r2SCAN predicts that Zr<sub>4</sub>TiRh<sub>5</sub> (P4/mmm) has a ρ × λ (worst axis) of 10.5 ×10⁻¹⁶ Ω m². r2SCAN+rVV10 predicts that WTe<sub>3</sub>SeBr (P-1) has an atomic volume of 29.4 Å^3/atom. r2SCAN gives RbUO<sub>3</sub>Br (P2<sub>1</sub>/m) an O 2p PDOS per atom integrated over occupied states of 4.4, a barycentre of the filled part of the O 2p band referenced to the valence band edge E<sub>v</sub> of -2.56 eV, a Br 4p PDOS per atom integrated over occupied states of 5.4 and a barycentre of the filled part of the Br 4p band referenced to the valence band edge E<sub>v</sub> of -1.10 eV. r2SCAN+rVV10 predicts that Y<sub>2</sub>CuInSe<sub>4</sub> (Cmcm) has a ΔE(VB1–VB2) of 0.16 eV. r2SCAN+rVV10 gives Y2TeS (R3m) a −ε′/ε″ (633 nm) of 0.08, an opaque-surface solar absorptance α<sub>sol</sub> of 53 %, a daylight transmittance of a 10 nm film of 48 %, a width of the photon-energy range with hyperbolic dispersion of 0.00 eV and an absorptive part ε<sub>2</sub> of the interband dielectric function averaged from 800 to 2500 nm of 31. r2SCAN+U gives Sr<sub>3</sub>CaFe<sub>4</sub>O<sub>12</sub> (Amm2) an average QTAIM atomic volume of Sr of 14.9 Å3, an average QTAIM atomic volume of Ca of 11.8 Å3, an average QTAIM atomic volume of Fe of 6.6 Å3 and an average QTAIM atomic volume of O of 11.8 Å3. HSE06 gives BaAgSb (I4<sub>1</sub>md) a theoretical band gap of 0.69 eV. r2SCAN predicts that NdRhSi<sub>2</sub> (Cmcm) has an atomic volume of 18.6 Å^3/atom.